orthorhombic nickel trialuminide [Pnma, orthorhombic], decohesion between adjacent (001) planes, cementite-type structure, axes c < a < b, cut between atomic planes 1.10 Å apart, with Al outermost on both sides by r²SCAN+rVV10 on r²SCAN geometries (remark: not checked against measurements) => relaxed work of separation (both faces together, in the 1×1 cell) 3.29 J/m², rigid work of separation (both faces together, unrelaxed) 3.57 J/m², peak traction (in rigid separation, estimated at r2SCAN's peak opening) 22.0 GPa
cubic molybdenum [Im-3m, cubic], (100) cleavage with As replacing Mo atoms at the fracture plane, As coverage 2.52 atoms nm⁻² or 1 per 4 primitive 1×1 cells, no net cell charge, cleavage through a 1.58 Å interlayer gap by PBEsol on rescaled r²SCAN geometries (remark: not checked against measurements; may be of another magnetic state) => relaxed work of separation (both faces together) 6.12 J/m²
cubic copper [Fm-3m, cubic], (100) cleavage with Cd replacing Cu atoms at the fracture plane, Cd coverage 3.92 atoms nm⁻² or 1 per 4 primitive 1×1 cells, no net cell charge, cleavage through a 1.79 Å interlayer gap by RPBE on rescaled r²SCAN geometries (remark: not checked against measurements) => relaxed work of separation (both faces together) 1.956 J/m²